{"compound": "amorphous SiO2 with a surface OH concentration of 4.1 per nm²", "system": "reaction O-H* + SiMe3(OEt) → O-SiMe3* + EtOH (first ligand exchange), surface cell area 1.45 nm²", "method": "HSE06-D3(BJ)//r²SCAN+rVV10", "remark": "r2SCAN+rVV10 missed its lab check on barriers; one patch of a glass that a learned potential made", "activation barrier (from the adsorbed state) [eV]": 1.36, "transition-state energy (relative to the separated reactants) [eV]": 0.27, "reverse barrier (from the adsorbed products) [eV]": 1.51}
{"compound": "Si(110) (rest of the surface covered with H)", "system": "reaction SiF4(g) → SiF3* + F* (dissociative adsorption) at two bonded surface atoms (bare Si and bare Si), 1.25 nm² surface cell", "method": "r²SCAN+rVV10", "remark": "this method missed its lab check on barriers", "activation barrier (from the adsorbed state) [eV]": 0.46, "transition-state energy (relative to the separated reactants) [eV]": 0.20, "reverse barrier [eV]": 2.15, "overall barrier (largest rise from any state to a later one) [eV]": 0.46}
{"compound": "H-covered Si(001)-2×1, with its top two layers of Ge", "system": "reaction H* + H* → H2(g) (recombinative desorption; both atoms leave one Ge atom) with both atoms from the first of two neighbouring top atoms that aren't dimerised (GeH-H and GeH-H), surface cell area 2.36 nm²", "method": "rev-vdW-DF2//r²SCAN+rVV10", "remark": "r2SCAN+rVV10 missed its lab check on barriers", "activation barrier [eV]": 1.51, "reverse barrier (from the adsorbed products) [eV]": 0.71}